HgSn3Te3Se (Amm2) (on the lattice of PbSn3Te3Se) was studied in PET-OMAD-S (machine-learned potential) (remark: without LO-TO splitting), where its highest-frequency Γ mode without LO–TO splitting equals 124 cm⁻¹.